First-principles data

Task: estimate the LAK on r2SCAN geometries result for a Ga atom (bonded to 5 O; to 4 O without the defect; 3.82 Å from the defect) at interstitial H (charge +1; as a hydroxyl; nearest metals Ga at 2.5 Å, Ga at 2.6 Å, Ga at 2.8 Å, Ga at 2.9 Å and In at 3.1 Å) in amorphous indium-gallium oxide (1:2 In:Ga) (remark: such values missed their lab check; a learned potential made the glass; includes a lasting rearrangement of the glass).
Answer: quadrupole coupling C_Q of ⁷¹Ga -29.7 MHz

Q: What does binary-encounter-Bethe (BEB) theory on G0W0 levels//ωB97X-D3(BJ) give for gaseous Pt(cod) (name: (1,5-cyclooctadiene)platinum) (remark: not checked against measurements)?
A: The peak total electron-impact ionization cross section is 31.3 Å² and the electron energy at the peak of the ionization cross section is 69 eV.

Task: estimate the r2SCAN-D4/SMD//B3LYP-D4 with no outer waters result for the association of the [Cu(H2O)6]²⁺ and C6H6NO6³⁻ ions in water to form [Cu(C6H6NO6)(H2O)2]⁻ with loss of 4 H2O (ligand, in any protonation state: nitrilotriacetate) (remark: the same calculation in ωB97M-V/SMD missed its lab check; the method's mean absolute error on like measurements is 10.1 log units).
Answer: log10 of the binding constant at 25 °C 36.5

Q: What does r2SCAN molecular dynamics give for the recoil ejection of Al from the surface of bare Al(100) slab (kick along the outward normal to Al, 12 Al-Al bonds to the surface, 2.03 Å below the highest atom, 1.27 nm² cell at 0 K, one trajectory at 12.36 eV recoil)?
A: The rise of the Al (at 51.96 fs) is 3.58 Å, the rise of the Al (at 60.12 fs) is 4.02 Å, the rise of the Al (at 70.64 fs) is 4.56 Å, the rise of the Al (at 80.14 fs) is 5.01 Å, the rise of the Al (at 92.55 fs) is 5.54 Å and the rise of the Al (at 106.24 fs) is 6.08 Å.

Q: What does HSE06 on r2SCAN geometries give for Cu replacing In at a full screw dislocation in InP in #216 (Burgers vector 1/2⟨110⟩, line along ⟨110⟩, core structure: glide set, reconstructed with a double period, one defect per 16.7 Å of line) (remark: the same calculation in r2SCAN missed its lab check in Si)?
A: The binding energy to the dislocation (positive if they attract, Fermi level 0.55 eV above the valence band) is 1.86 eV and the binding energy to the dislocation (positive if they attract, Fermi level 1.25 eV above the valence band) is 0.56 eV.

Task: estimate the r2SCAN+rVV10 result for substitutional Mn at the Co site of the coincident-site heterointerface between Si-terminated CoSi2(111) and a two-layer graphene stack (one solute in every 1.10 nm², 3:7 surface cells coincident, 10.9° twist, graphene lattice strained by 0.1% and 0.1%) (remark: the same calculation in r2SCAN missed its lab check; an idealized interface, with no sites tried inside the graphene).
Answer: Rice-Wang change in the work of separation per solute atom (negative if embrittling) (solute on the CoSi2 fracture surface) -0.01 eV and change in the work of separation per area (solute on the CoSi2 fracture surface) 0.00 J/m²

Q: What does r2SCAN+rVV10 give for perovskite SrZrO3 with 1 substitutional Ca_Zr and 1 V_O in 8 formula units (most stable arrangement identified, P1 cell fully relaxed at 0 GPa) (remark: not checked against measurements)?
A: The largest displacement of O from its ideal site is 0.61 Å.

Q: What does DD-r2SCAN give for Rh on In's site in bixbyite In2O3 in Ia-3 (on the In site with 6 O neighbours at a mean 2.18 Å, net spin 2 μB at charge +2 and 1 μB at charge +1) (remark: the carrier changes its orbital on the way; the host also self-traps holes; such barriers missed their lab check, and real ones can be far lower)?
A: The Marcus capture barrier (hole capture at charge +1) is 0.00 eV.

Q: What does RPBE give for a single Si adatom on Re(0001) (remark: the same calculation in r2SCAN+rVV10 missed its lab check on barriers)?
A: The hopping diffusion barrier in the easiest direction is 0.210 eV.

Task: estimate the r2SCAN+rVV10 result for one Na atom on free-standing monolayer 1H-WSe2 with one Se vacancy in the upper face (where it lands from above).
Answer: shortest Na-Se distance 3.24 Å

Q: What does ωB97M-V//ωB97X-D3(BJ) give for the exchange reaction In(CH3)3(g) + GeH4(g) → InH(CH3)2(g) + GeH3CH3(g) (remark: not checked against measurements)?
A: The reaction enthalpy at 298 K is -8.4 kJ/mol, the Gibbs energy of reaction at 100 °C and 1 bar is -9.7 kJ/mol, the Gibbs energy of reaction at 200 °C and 1 bar is -10.7 kJ/mol, the Gibbs energy of reaction at 300 °C and 1 bar is -11.8 kJ/mol and the Gibbs energy of reaction at 400 °C and 1 bar is -13.0 kJ/mol.

Q: What does DD-r2SCAN give for Ca on Ga's site next to a vacancy of O in β-Ga2O3 in C2/m (on the Ga site with 6 O neighbours at a mean 2.00 Å and the O site with 3 Ga neighbours at a mean 1.87 Å, net spin 1 μB at charge 0 and 0 μB at charge -1, in a metastable form at charge 0) (remark: one charge is never the lowest (negative U); such values missed their lab check)?
A: The relaxation energy (charge 0, from the geometry of charge -1) is 1.43 eV, the Huang Rhys factor (charge 0, from the geometry of charge -1) is 51, the effective phonon energy (charge 0, along the 0/-1 configuration coordinate) is 24 meV, the relaxation energy (charge -1, from the geometry of charge 0) is 1.59 eV, the Huang Rhys factor (charge -1, from the geometry of charge 0) is 46 and the effective phonon energy (charge -1, along the 0/-1 configuration coordinate) is 31 meV.

Task: estimate the ωB97X-D3(BJ) result for the gas-phase insertion SiCl(CH3)3 + GeH2 → CH3Si(CH3)2GeH2Cl.
Answer: Si-Cl distance (reacting bond in the first reactant) 2.08 Å, Si-Cl Mayer bond order (reacting bond in the first reactant) 1.09 and Hirshfeld charge on the Si in the first reactant 0.39 e

Q: What does DFT (r2SCAN) give for a Zn atom (bonded to 3 O and 1 H; to 4 O without the defect; 1.89 Å from the defect) at an O vacancy holding one H (charge +1; as H on metal; the missing O was bonded to 4 Zn; nearest metals Zn at 1.9 Å, Zn at 1.9 Å, Zn at 1.9 Å, Zn at 2.2 Å and Ga at 3.4 Å) in amorphous multicomponent oxide with In, Ga and Zn cations in a mole ratio of 5:1:6 (remark: such values missed their lab check; a learned potential made the glass)?
A: The quadrupole coupling C_Q of ⁶⁷Zn is 24.7 MHz and the field-gradient asymmetry η is 0.84.

Task: estimate the optB88-vdW//rev-vdW-DF2 result for the reaction HfCpCl3* → Hf(cyclo[CCHCHCHCH])Cl3* + H* on Hf/N-terminated HfN(100) (remark: the same calculation in rev-vdW-DF2 missed its lab check).
Answer: activation barrier from the adsorbed reactant 1.00 eV and energy of the transition state relative to the gas-phase reactant -2.67 eV

Task: estimate the HSEsol result for B on Si's site next to O on N's site in Si2N2O in Cmc21 (in its lowest form at each charge) (remark: not checked against measurements).
Answer: relaxation volume (charge 0) -6.7 Å³, slope of the formation energy with tensile biaxial strain in the (001) plane (charge 0) 78 meV/% and slope of the formation energy with tensile strain under uniaxial stress along [100] (charge 0) 41 meV/%

Q: What does r2SCAN+rVV10 with HSE06 band edges give for Cd substituting for Al (CdAl) in GaAlSb2 in #115 (ordered alloy, at the chemical-potential limit that minimizes the defect formation energy, μ_Cd = 0 eV and μ_Al = -0.32 eV referenced to the elements) (remark: not checked against measurements)?
A: The formation energy with Fermi level at valence band top (charge -1) is 0.89 eV and the formation energy with Fermi level in mid gap is 0.34 eV.

Q: What does DFT-PBEsol give for interfacial W replacing Ni in the CSL-matched interface of bcc Ta(110) with NiAl(110) (one impurity atom per 0.70 nm², near-coincidence match of 2:3 surface cells, in-plane rotation 0°, misfit accommodated by straining the tantalum 0.1% and 0.1%) (remark: not checked against measurements; an idealized interface, with no sites tried inside the Ta)?
A: The segregation energy from a substitutional site in bulk NiAl (negative if bound) (most stable site) is -0.89 eV.

Q: What does transition-state theory with Eckart tunneling on PW6B95-D3(BJ)//ωB97X-D3(BJ) give for the gas-phase reaction HfCl4 + SiH3OSiOSiH3 → Hf(SiCl(OSiH3)2)Cl3 (second reactant: a molecular model of a twofold Si, which is a silylene; surface modeled: silica) (remark: not checked against measurements; overstated, as the saddle lies below the reactants)?
A: The log10 of the rate constant in cm³ molecule⁻¹ s⁻¹ (300 °C, high-pressure limit) is -11.7 and the log10 of the rate constant in cm³ molecule⁻¹ s⁻¹ (400 °C, high-pressure limit) is -12.2.

Task: estimate the hybrid DFT (HSE06) result for Ni substituting for Al (NiAl) in corundum (Al2O3) (charge 0, spin 1/2, about C1 symmetry, nucleus: O with 3 Al at 1.84 to 1.94 Å and 1 Ni at 1.94 Å, 1.94 Å from the atom with the most spin).
Answer: isotropic ¹⁷O hyperfine coupling a -35.8 MHz, axial ¹⁷O hyperfine coupling b (A∥ = a + 2b) -7.83 MHz, net spin on the atom (in its Voronoi cell) 0.038 electrons, net s spin on the atom (in its PAW sphere) 0.004 electrons and net p spin on the atom (in its PAW sphere) 0.031 electrons

Task: estimate the hybrid DFT (HSE06) result for Mg on Al's site next to Sr on La's site in rhombohedral LaAlO3 in R-3c (in its lowest form at each charge) (remark: rough, as the host's stress is far from linear; the pair may not be bound; it may have changed its form; not checked against measurements).
Answer: change in formation energy at -2% biaxial strain in the (001) plane (charge -2, Fermi level at the valence band top) 226 meV

Task: estimate the DFT (r2SCAN) result for P-site N in the core of the 30° P-core Shockley partial in BP in #216 (Burgers vector 1/6⟨112⟩, line along ⟨110⟩, glide plane (111), core structure: glide set, with its core atoms paired along the line, one defect per 12.8 Å of line).
Answer: distance from N to its nearest atom (at the core, charge -1) 1.54 Å, Löwdin charge of N (at the core, charge -1) -0.40 e, Hirshfeld moment of N (at the core, charge -1) 0.07 μB, distance of its best site from the core's centre (charge -1) 0.9 Å and excess Voronoi volume of its best site in the clean core (charge -1) 10.0 %

Q: What does PBEsol ΔSCF on HSE06 geometries give for an added N atom (bonded to 1 Ga at 1.87 Å and 2 Hf at 1.98 to 2.06 Å; 0.8 Å into the amorphous HfO2 from the interface) at an O vacancy with 2 N in place of 2 O beside it (charge 0; 0.2 Å into the amorphous InGa3Zn2O8 from the interface) in a stack of amorphous HfO2 on amorphous InGa3Zn2O8 (remark: atoms' shifts narrowly missed their lab check; one small model of the interface; includes a wider rearrangement of the stack; atoms move off their sites)?
A: The core-level N 1s binding energy (on a scale that puts the mean O 1s line of the amorphous HfO2 at 531 eV, calibrated to one measured line of each element) is 396.63 eV.

Task: estimate the ωB97M-V//r2SCAN+rVV10 result for the ligand transfer F* + Si(CH3)4 → CH3* + SiF(CH3)3, which hands CH3 to a top Li atom (originally bonded to 5 F) on LiF (100) (cell area 1.18 nm²) (remark: not checked against measurements; includes a rearrangement after desorption).
Answer: desorption energy of the gaseous product -0.68 eV